First-principles data

Q: What does PBEsol on HSE06 geometries give for an As_N center in wurtzite gallium nitride (charge +1, spin 1/2, about C1 symmetry, nucleus: N with 4 Ga at 1.93 to 1.97 Å, 3.2 Å from the atom with the most spin) (remark: the sign means little, as η is near 1)?
A: The quadrupole coupling eQVzz/h of ¹⁴N is -0.30 MHz.

Task: estimate the hybrid DFT (HSE06) result for the Ge_Si-v_Si complex in β-silicon nitride (charge -1, spin 1/2, about C1 symmetry, nucleus: N with 1 N at 1.48 Å, 1 Si at 1.76 Å and 1 Ge at 1.80 Å, part of the defect, 4.04 Å from the atom with the most spin) (remark: the sign means little, as η is near 1).
Answer: quadrupole coupling eQVzz/h of ¹⁴N -6.86 MHz and field-gradient asymmetry η 0.93

Task: estimate the r2SCAN on HSE06 geometries result for the C_N-v_N complex in w-aluminum nitride (charge +3, spin 1/2, about Cs symmetry, nucleus: N with 4 Al at 1.81 to 1.92 Å, 3.05 Å from the atom with the most spin, mean of 2 alike).
Answer: quadrupole coupling eQVzz/h of ¹⁴N -0.39 MHz and net spin on the atom (in its Voronoi cell) 0.013 electrons

Q: What does r2SCAN on HSE06 geometries give for a v_N center in disilicon dinitride oxide (Si2N2O) [Cmc21] (charge +2, spin 1/2, about C1 symmetry, nucleus: N with 3 Si at 1.68 to 1.75 Å, 3.21 Å from the atom with the most spin) (remark: this charge is never the stable one)?
A: The quadrupole coupling eQVzz/h of ¹⁴N is -1.65 MHz and the net spin on the atom (in its Voronoi cell) is 0.092 electrons.

Q: What does hybrid DFT (HSE06) give for an O_N center in h-boron nitride [P63/mmc] (at the measured lattice, charge 0, spin 1/2, about Cs symmetry, nucleus: N with 3 B at 1.43 to 1.46 Å, 3.88 Å from the atom with the most spin, mean of 2 alike) (remark: the sign means little, as η is near 1)?
A: The quadrupole coupling eQVzz/h of ¹⁴N is -0.19 MHz and the field-gradient asymmetry η is 0.96.